Calculated properties

pristine (10-10)-oriented slab of wurtzite-phase ZnO, surface O atom (bonded to 4 Zn; 0.1 Å below the adsorbate-free surface's top heavy atom) beside the adsorbed product of the step WF6 → WF5* + F*, coverage 0.75 per nm²
functional: r2SCAN+rVV10
remark: the product may have lower forms
length of the shortest oxygen–zinc bond: 1.90 Å
maximum O–Zn bond length: 2.12 Å